DFT results

| Compound | Space group | System | Theory | Remark | Result |
|---|---|---|---|---|---|
| monoclinic hafnia | - | nearest-neighbor Ti_{Hf}–N_{i} pair, overall spin moment 0 μB when the defect charge is +1, 1 μB when it is 0, metastable arrangement when it is 0 | DD-r2SCAN | one charge is never the lowest (negative U); the host also self-traps holes; such barriers missed their lab check, and real ones can be far lower | classical barrier for hole capture at charge state 0 (configuration-coordinate diagram) 2.41 eV; Marcus-theory energy barrier to hole capture, initial charge 0 2.12 eV |
| hexagonal lanthana | - | Bi_{La} center, net magnetization 1 μB (q = -1), 0 μB (q = -2) | hybrid DFT (HSE06) | one charge is never the lowest (negative U); the same atoms are lower as another defect; such barriers missed their lab check, and real ones can be far lower | electron capture barrier Eb (classical, CCD, initial charge state q = -1) 0.03 eV; Marcus barrier for electron capture in charge state -1 0.03 eV |
| monoclinic ZrO2 | P21/c | Au on Zr's site, net spin 1 μB at charge -4 and 0 μB at charge -5 | DFT (r2SCAN) | it has rearranged away from the named sites; one charge is never the lowest (negative U); an unsure charge correction; such barriers missed their lab check, and real ones can be far lower | electron capture barrier Eb (classical, CCD, initial charge state q = -4) 0.03 eV; Marcus barrier for electron capture in charge state -4 0.01 eV |
| zinc-blende GaAs | F-43m | N on As's site next to a vacancy of As, net spin 0 μB at charge +3 and 1 μB at charge +2 | HISS | one charge is never the lowest (negative U); such barriers missed their lab check, and real ones can be far lower | classical barrier for hole capture at charge state +2 (configuration-coordinate diagram) 0.00 eV; Marcus-theory energy barrier to hole capture, initial charge +2 0.01 eV |
| 3C-silicon carbide | F-43m | B_{C} center, net magnetization 1 μB (q = 0), 0 μB (q = -1) | DD-r2SCAN | the carrier changes its orbital on the way; such barriers missed their lab check, and real ones can be far lower | electron capture barrier Eb (classical, CCD, initial charge state q = 0) 0.80 eV; Marcus barrier for electron capture in charge state 0 1.17 eV; Marcus-theory energy barrier to hole capture, initial charge -1 0.11 eV |
| alpha-Al<sub>2</sub>O<sub>3</sub> | - | substitutional bismuth impurity at the aluminum site, net spin 0 μB at charge +2 and 1 μB at charge +1 | HISS | such barriers missed their lab check, and real ones can be far lower | classical barrier for hole capture at charge state +1 (configuration-coordinate diagram) 0.58 eV; Marcus-theory energy barrier to hole capture, initial charge +1 0.38 eV |
| HfZrO4 | Pc | interstitial O, net spin 1 μB at charge -1 and 0 μB at charge -2 | hybrid DFT (HSE06) | one charge is never the lowest (negative U); such barriers missed their lab check, and real ones can be far lower | electron capture barrier Eb (classical, CCD, initial charge state q = -1) 0.54 eV; Marcus barrier for electron capture in charge state -1 0.74 eV |
| orthorhombic disilicon dinitride oxide | Cmc2_1 | Ge_{Si} center, net magnetization 1 μB (q = -1), 0 μB (q = -2) | HISS | one charge is never the lowest (negative U); it has rearranged away from the named sites; the same atoms are lower as another defect; one vibration describes it poorly; such barriers missed their lab check, and real ones can be far lower | electron capture barrier Eb (classical, CCD, initial charge state q = -1) 0.10 eV; Marcus barrier for electron capture in charge state -1 0.02 eV; Marcus-theory energy barrier to hole capture, initial charge -2 1.17 eV |
| aluminum arsenide | - | V_{Al} center, net magnetization 1 μB (q = -2), 0 μB (q = -3) | hybrid DFT (HSE06) | such barriers missed their lab check, and real ones can be far lower | electron capture barrier Eb (classical, CCD, initial charge state q = -2) 0.09 eV; Marcus barrier for electron capture in charge state -2 0.13 eV; Marcus-theory energy barrier to hole capture, initial charge -3 0.86 eV |
| rhombohedral perovskite LAO | - | V_{O} center, net magnetization 1 μB (q = +1), 0 μB (q = 0) | HISS | such barriers missed their lab check, and real ones can be far lower | electron capture barrier Eb (classical, CCD, initial charge state q = +1) 0.07 eV; Marcus barrier for electron capture in charge state +1 0.05 eV |
| β-gallium(III) oxide | C2/m | nearest-neighbor C_{O}–V_{O} pair, O sites: CN = 3 to Ga, d_avg = 1.91 Å, and CN = 4 to Ga, d_avg = 2.01 Å, M = 1 μB (q = +1), 0 μB (q = 0), metastable at q = +1 | DD-r2SCAN | one charge is never the lowest (negative U); such barriers missed their lab check, and real ones can be far lower | electron capture barrier Eb (classical, CCD, initial charge state q = +1) 0.16 eV; Marcus barrier for electron capture in charge state +1 0.18 eV |
| monoclinic IGZO | P2/m | nearest-neighbor V_{In}–H_{i} pair, ordered-cation cell, In site, coordination number 6 (O), d_avg = 2.19 Å, M = 1 μB (q = +1), M = 0 μB (q = 0) | hybrid DFT (HSE06) | one charge is never the lowest (negative U); such barriers missed their lab check, and real ones can be far lower | electron capture barrier Eb (classical, CCD, initial charge state q = +1) 0.00 eV; Marcus barrier for electron capture in charge state +1 0.00 eV; classical barrier for hole capture at charge state 0 (configuration-coordinate diagram) 0.00 eV; Marcus-theory energy barrier to hole capture, initial charge 0 0.00 eV |
| zinc-blende SiGe | F-43m | P on Ge's site next to a vacancy of Ge, an ordered alloy, net spin 0 μB at charge +1 and 1 μB at charge 0, in a metastable form at charge 0 | HISS | the same atoms are lower as another defect; from an extrapolated curve; such barriers missed their lab check, and real ones can be far lower | electron capture barrier Eb (classical, CCD, initial charge state q = +1) 1.45 eV |
| aluminum nitride | - | C_{Al} center, net magnetization 1 μB (q = 0), 0 μB (q = -1) | DD-r2SCAN | from an extrapolated curve; such barriers missed their lab check, and real ones can be far lower | classical barrier for hole capture at charge state -1 (configuration-coordinate diagram) 1.68 eV |
| rutile titania | P4_2/mnm | Os_{Ti} center, net magnetization 2 μB (q = 0), 1 μB (q = -1) | DFT (r2SCAN) | depends on the cell's size; from an extrapolated curve; such barriers missed their lab check, and real ones can be far lower | electron capture barrier Eb (classical, CCD, initial charge state q = 0) 0.02 eV; Marcus barrier for electron capture in charge state 0 0.03 eV |
| germanium | - | nearest-neighbor As_{Ge}–V_{Ge} pair, net magnetization 1 μB (q = 0), 0 μB (q = -1) | DD-r2SCAN | the spin is unsure; depends on the cell's size; from an extrapolated curve; such barriers missed their lab check, and real ones can be far lower | classical barrier for hole capture at charge state -1 (configuration-coordinate diagram) 0.14 eV |
| beta-Si3N4 | P63/m | C on Si's site next to a vacancy of N, on the N site with 3 Si neighbours at a mean 1.74 Å, net spin 0 μB at charge -1 and 1 μB at charge -2, in a metastable form at charge -2 | DFT (r2SCAN) | such barriers missed their lab check, and real ones can be far lower | electron capture barrier Eb (classical, CCD, initial charge state q = -1) 0.10 eV; Marcus barrier for electron capture in charge state -1 0.10 eV |
| gallium(III) nitride | - | nearest-neighbor B_{Ga}–Ca_{Ga} pair, net magnetization 2 μB (q = +1), 1 μB (q = 0) | HISS | the same atoms are lower as another defect; such barriers missed their lab check, and real ones can be far lower | classical barrier for hole capture at charge state 0 (configuration-coordinate diagram) 0.04 eV; Marcus-theory energy barrier to hole capture, initial charge 0 0.04 eV |
| molybdenite (molybdenum disulphide) | P6_3/mmc | H_{i} center, net magnetization 1 μB (q = 0), 0 μB (q = -1) | DD-r2SCAN | from an extrapolated curve; such barriers missed their lab check, and real ones can be far lower | electron capture barrier Eb (classical, CCD, initial charge state q = 0) 0.04 eV |
| silicon | - | nearest-neighbor Au_{Si}–S_{Si} pair, net magnetization 1 μB (q = 0), 0 μB (q = -1) | hybrid DFT (HSE06) | from an extrapolated curve; such barriers missed their lab check, and real ones can be far lower | classical barrier for hole capture at charge state -1 (configuration-coordinate diagram) 1.17 eV |
| zinc-blende ZnS | F-43m | V_{S} center, net magnetization 1 μB (q = -1), 0 μB (q = -2) | DD-r2SCAN | such barriers missed their lab check, and real ones can be far lower | electron capture barrier Eb (classical, CCD, initial charge state q = -1) 0.00 eV; Marcus barrier for electron capture in charge state -1 0.00 eV |
| bromellite (beryllia) | - | F_{O} center, overall spin moment 1 μB when the defect charge is -2, 0 μB when it is -3, metastable arrangement when it is -3 | DFT (r2SCAN) | one charge is never the lowest (negative U); such barriers missed their lab check, and real ones can be far lower | electron capture barrier Eb (classical, CCD, initial charge state q = -2) 0.37 eV; Marcus barrier for electron capture in charge state -2 0.30 eV |
| zircon (ZrSiO4) | - | F_{O} center, net magnetization 0 μB (q = +1), 1 μB (q = 0) | DFT (r2SCAN) | one charge is never the lowest (negative U); from an extrapolated curve; such barriers missed their lab check, and real ones can be far lower | electron capture barrier Eb (classical, CCD, initial charge state q = +1) 0.06 eV; Marcus barrier for electron capture in charge state +1 0.07 eV |
| CaF2 | Fm-3m | Na on Ca's site, net spin 2 μB at charge +1 and 1 μB at charge 0 | DFT (r2SCAN) | one charge would lose its carrier to a band; from an extrapolated curve; such barriers missed their lab check, and real ones can be far lower | classical barrier for hole capture at charge state 0 (configuration-coordinate diagram) 0.58 eV; Marcus-theory energy barrier to hole capture, initial charge 0 0.59 eV |